## Nb₃ZrSe₈ (R3̄m), -2.4% (0001) biaxial strain
r2SCAN+rVV10 results
calculated band gap: 0.0 eV

## NbLi₃S₂Se₂ (Cmm2)
r2SCAN meta-GGA results
calculated band gap: 2.8 eV